## Ni5Pd2Co2 (C2/m), (100) facet, 5.1 Å film
GGA-PBEsol results
γ_surf: 2.9 J m-2

## VMgO3 (Cmcm), (110) facet, 9.3 Å film
HSE results
γ_surf: 1.3 J m-2

## HfGeN2O (Cc), (010) facet, 9.3 Å film
GGA-PBEsol results
remark: doubtful: the cells may differ in a second way, such as a distortion that only some of them made, so their differences needn't come from the stated change
γ_surf: 1.4 J m-2

## SrHN (I4mm), (110) facet, 15.9 Å film
GGA-PBEsol results
γ_surf: 0.2 J m-2

## Al2GeSe (I-42d), (110) facet, 6.1 Å film
r²SCAN results
γ_surf: 0.8 J m-2

## AuCu3-type Pt3Tm, (111) facet, 4.7 Å film
SevenNet-l3i5 (machine-learned potential) results
γ_surf: 1.4 J m-2

## Sr2ZrO4 (Pbam), (010) surface, 15.3 Å film
HSE results
γ_surf: 1.2 J m-2

## AgLa3Mg2 (P4/mmm), (101) facet, 11.0 Å film
SG4 results
γ_surf: 1.0 J m-2

## TaTiAlO6 (P4_2nm), (100) facet, 9.2 Å film
AM05 results
remark: doubtful: it includes the strain energy of another functional's geometry
γ_surf: 1.1 J m-2

## Ni2Co (Immm), (001) facet, 3.7 Å film
HISS results
remark: doubtful: it includes the strain energy of another functional's geometry
γ_surf: 1.5 J m-2

## NiTaGe (Pnma), (001) facet, 10.7 Å film
GGA-PBEsol results
γ_surf: 2.7 J m-2

## AuHfN (R-3m), (11-20) facet, 10.5 Å film
GGA-PBEsol results
γ_surf: 1.5 J m-2

## Pd2Pt5Mg (I4/mmm), (100) facet, 5.8 Å film
HSE results
remark: doubtful: it includes the strain energy of another functional's geometry
γ_surf: 1.9 J m-2

## AlFeGe (P4/nmm), (001) facet, 21.9 Å film
PET-OMat-S (machine-learned potential) results
γ_surf: 1.2 J m-2

## Ga2AuMgBa (Imm2), (100) facet, 4.5 Å film
PET-OMAD-S (machine-learned potential) results
γ_surf: 0.7 J m-2

## LaFe2AlO6 (Imm2), (100) surface, 8.4 Å film
GGA-PBEsol results
γ_surf: 1.0 J m-2

## Au3Ni4 (I4/mmm), (101) facet, 8.2 Å film
PET-OMat-S (machine-learned potential) results
γ_surf: 1.4 J m-2

## PdNb (P4/mmm), (101) facet, 13.8 Å film
GGA-PBEsol results
γ_surf: 2.2 J m-2

## VTc (Pm-3m), (110) surface, 8.5 Å film
HSE results
remark: doubtful: it includes the strain energy of another functional's geometry
γ_surf: 3.5 J m-2

## Sn2In3NiY3 (P-62m), (10-10) facet, 19.5 Å film
mBEEF results
remark: doubtful: it includes the strain energy of another functional's geometry
γ_surf: 0.8 J m-2

## magnesium indium selenide (MgIn2Se4) (I-42m), (101) facet, 15.5 Å film
HSE results
γ_surf: 0.4 J m-2

## Ca2Cu2Ga (C2/c), (010) surface, 11.1 Å film
HSEsol results
remark: doubtful: it includes the strain energy of another functional's geometry
γ_surf: 0.9 J m-2

## GaNi4Ta (C2/m), (100) facet, 8.5 Å film
r²SCAN results
γ_surf: 2.0 J m-2

## AgMn2Hf3 (P4/mmm), (110) facet, 4.4 Å film
PET-OMat-S (machine-learned potential) results
γ_surf: 1.7 J m-2